Ga_As near the interface of Al₂O₃-capped, cation-terminated In₀.₅Ga₀.₅As(001), interface 1 (Al₂O₃ on the upper cation-terminated (001) face of In₀.₅Ga₀.₅As), 5.0 Å into In₀.₅Ga₀.₅As, bonded to 2 Ga + 2 In; TASK (remark: one site in one model; the same calculation in HSE06 missed its lab check); transition level above valence band of In0.5Ga0.5As (0/-1) 0.32 eV; transition level above valence band of In0.5Ga0.5As (-1/-2) 0.73 eV